Calculated properties

We ran LAK on r²SCAN geometries on an O atom (bonded to 2 In and 1 Zn; 3.17 Å from the defect) at interstitial H (charge -1; as a hydroxyl; nearest metals Zn at 2.7 Å, In at 2.8 Å, In at 2.8 Å, In at 2.8 Å and Zn at 2.9 Å) in a-In–Ga–Zn–O with cation ratio In:Ga:Zn = 5:1:3 (remark: such values missed their lab check; a learned potential made the glass; it may ionize in a larger cell; metals trap two of the electrons, and in HSE06 such forms are almost never as stable as charge +1; includes a lasting rearrangement of the glass) and found that its NQCC C_Q for ¹⁷O is 3.97 MHz.